compound	space group	system	method	remark	result
ZrSiO4	I41/amd	La on Zr's site next to Y on Zr's site, in its lowest form at each charge	DFT-HSE06	the supercell may bias an open shell's anisotropy; it may have changed its form; not checked against measurements	formation energy at +2% (001) biaxial strain relative to the unstrained crystal, charge state -1, Fermi level at the valence band maximum -826 meV
m-HfO₂	-	pair made of a Ba atom occupying a Hf lattice site and a Li interstitial defect (Ba_Hf–Liᵢ), lowest-energy configuration for each charge state	DFT-HSE06	it may have changed its form; not checked against measurements	formation energy at +2% (001) biaxial strain relative to the unstrained crystal, charge state -1, Fermi level at the valence band maximum -798 meV
sinoite (Si₂N₂O)	-	pair made of an Al atom occupying a Si lattice site and a H interstitial defect (Al_Si–Hᵢ), lowest-energy configuration for each charge state	DFT-HSE06	the supercell may bias an open shell's anisotropy; a charge isn't stable at this strain; not checked against measurements	formation energy at +2% (001) biaxial strain relative to the unstrained crystal, charge state +1, Fermi level at the valence band maximum -159 meV